Computed values

Within LDA, ordered Ge0.25Si0.75O2 (C2/m, No. 12) (+1.5% biaxial strain in the (100) plane, other dimensions held) is found to have a calculated VBM–CBM gap of 3.25 eV.

Li3Mn3SbO8 (C2/m) was studied in LAK, where its magnetic moment equals 0.20 μB/atom.

Within r2SCAN+rVV10, PbGeO2 (P4mm) is found to have an electron band mass of 0.28 m₀.

ordered Zr0.2Ti0.8N (I4/m, No. 87) was studied in GGA-PBE, where its DOS near EF (about ±0.2 eV) equals 0.430 states/eV per atom.

Within GGA-PBE, SiGeC4N8 (P-43m) is found to have a cell parameter a of 6.793 Å, a mass density of 1.382 g cm⁻³ and a ⟨dNN⟩ of 1.284 Å.

ruarsite (RuAsS) (P21/c) was studied in GGA-PBEsol, where its calculated VBM–CBM gap equals 0.98 eV. When it is measured, the optical gap is 1.2 eV (arsenopyrite type, 298 K, approximate, diffuse reflectance).

Within GGA-PBE, ZrGe2N4 (R3m, No. 160) is found to have a formation enthalpy of -0.30 eV/atom.

Within GGA-PBEsol, HfZr2TiO8 (P2/m, No. 10) is found to have a cell parameter a of 6.096 Å, a b lattice parameter of 3.539 Å, a lattice constant c of 6.114 Å, a mass density of 7.175 g cm⁻³, a ⟨dNN⟩ of 2.126 Å and a ∠(a, c) of the conventional cell of 109.6 deg.